{"formula": "amorphous ternary oxide containing gallium and zinc in a mole ratio of 2 to 1", "case": "Ga atom (bonded to 4 O; to 5 O without the defect; 3.90 Å from the defect) at interstitial H (charge -1; as H on metal; nearest metals Ga at 1.6 Å, Zn at 2.1 Å, Ga at 2.3 Å, Ga at 2.9 Å and Ga at 3.1 Å)", "xc": "r2SCAN", "remark": "such values missed their lab check; a learned potential made the glass; usually not the lowest form at this charge; includes a lasting rearrangement of the glass", "quadrupole coupling C_Q of ⁷¹Ga [MHz]": 10.0, "field-gradient asymmetry η": 0.51}
{"formula": "amorphous ternary oxide containing indium and gallium in a mole ratio of 1 to 2", "case": "Ga atom (bonded to 4 O; 2.88 Å from the defect) at interstitial H (charge -1; as H on metal; nearest metals Ga at 1.6 Å, In at 1.9 Å, Ga at 2.9 Å, Ga at 3.3 Å and In at 3.6 Å)", "xc": "LAK on r2SCAN geometries", "remark": "such values missed their lab check; a learned potential made the glass; usually not the lowest form at this charge", "quadrupole coupling C_Q of ⁷¹Ga [MHz]": -17.1}
{"formula": "am-Ga2O3", "case": "Ga atom (bonded to 5 O; 3.07 Å from the defect) at interstitial H (charge +1; as a hydroxyl; nearest metals Ga at 2.5 Å, Ga at 2.5 Å, Ga at 2.7 Å, Ga at 2.9 Å and Ga at 3.1 Å)", "xc": "HSE06 on r2SCAN geometries", "remark": "such values missed their lab check; a learned potential made the glass", "quadrupole coupling C_Q of ⁷¹Ga [MHz]": 21.4}
{"formula": "a-In–Ga–Zn–O with cation ratio In:Ga:Zn = 2:3:1", "case": "Ga atom (bonded to 4 O; 2.47 Å from the defect) at an O vacancy holding one H (charge +1; as H on metal; the missing O was bonded to 1 In and 2 Ga; nearest metals Ga at 1.8 Å, In at 2.2 Å, Ga at 2.5 Å, Ga at 3.4 Å and Ga at 3.8 Å)", "xc": "r2SCAN", "remark": "such values missed their lab check; a learned potential made the glass", "quadrupole coupling C_Q of ⁷¹Ga [MHz]": 29.0, "field-gradient asymmetry η": 0.37}
{"formula": "a-In–Ga–Zn–O with cation ratio In:Ga:Zn = 1:1:2", "case": "Ga atom (bonded to 4 O at 1.82 to 1.86 Å) (the highest in coupling of 3 such), defect-free, melt-quenched sample 7", "xc": "LAK on r2SCAN geometries", "remark": "such values missed their lab check; a learned potential made the glass", "quadrupole coupling C_Q of ⁷¹Ga [MHz]": 20.5}
{"formula": "amorphous ternary oxide containing gallium and zinc in a mole ratio of 5 to 1", "case": "Ga atom (bonded to 4 O; 2.88 Å from the defect) at interstitial H (charge -1; as H on metal; nearest metals Ga at 1.6 Å, Ga at 1.6 Å, Ga at 2.9 Å, Ga at 3.0 Å and Ga at 3.3 Å)", "xc": "LAK on r2SCAN geometries", "remark": "such values missed their lab check; a learned potential made the glass; usually not the lowest form at this charge; the sign means little, as η is near 1", "quadrupole coupling C_Q of ⁷¹Ga [MHz]": 14.6}
{"formula": "amorphous In-Ga oxide (In:Ga = 2:1)", "case": "Ga atom (bonded to 5 O at 1.88 to 2.10 Å), defect-free, quenched sample 5", "xc": "LAK on r2SCAN geometries", "remark": "such values missed their lab check; a learned potential made the glass", "quadrupole coupling C_Q of ⁷¹Ga [MHz]": -16.5}
{"formula": "a-In–Ga–Zn–O with cation ratio In:Ga:Zn = 1:4:1", "case": "Ga atom (bonded to 5 O; 3.91 Å from the defect) at an O vacancy (charge 0; the missing O was bonded to 1 In and 3 Ga; nearest metals Ga at 1.5 Å, Ga at 2.0 Å, Ga at 2.4 Å, In at 2.5 Å and Ga at 3.2 Å)", "xc": "LAK on r2SCAN geometries", "remark": "such values missed their lab check; a learned potential made the glass", "quadrupole coupling C_Q of ⁷¹Ga [MHz]": -15.6}
{"formula": "amorphous ternary oxide containing gallium and zinc in a mole ratio of 1 to 1", "case": "Ga atom (bonded to 4 O; 2.73 Å from the defect) at an O vacancy (charge +2; the missing O was bonded to 2 Ga and 1 Zn; nearest metals Ga at 1.7 Å, Ga at 2.0 Å, Zn at 2.3 Å, Ga at 2.6 Å and Ga at 2.7 Å)", "xc": "r2SCAN", "remark": "such values missed their lab check; a learned potential made the glass", "quadrupole coupling C_Q of ⁷¹Ga [MHz]": -19.8, "field-gradient asymmetry η": 0.83}
{"formula": "a-In–Ga–Zn–O with cation ratio In:Ga:Zn = 2:1:2", "case": "Ga atom (bonded to 4 O; to 5 O without the defect; 2.32 Å from the defect) at an O vacancy holding one H (charge +1; as H on metal; the missing O was bonded to 1 Ga and 3 Zn; nearest metals Zn at 2.0 Å, Zn at 2.2 Å, Ga at 2.3 Å, Zn at 2.7 Å and Zn at 3.3 Å)", "xc": "r2SCAN", "remark": "such values missed their lab check; a learned potential made the glass", "quadrupole coupling C_Q of ⁷¹Ga [MHz]": 35.1, "field-gradient asymmetry η": 0.56}
{"formula": "amorphous ternary oxide containing indium and gallium in a mole ratio of 1 to 5", "case": "Ga atom (bonded to 4 O; 2.84 Å from the defect) at interstitial H (charge -1; as H on metal; nearest metals Ga at 1.5 Å, In at 2.5 Å, Ga at 2.8 Å, Ga at 2.9 Å and Ga at 3.2 Å)", "xc": "HSE06 on r2SCAN geometries", "remark": "such values missed their lab check; a learned potential made the glass; usually not the lowest form at this charge", "quadrupole coupling C_Q of ⁷¹Ga [MHz]": 17.6}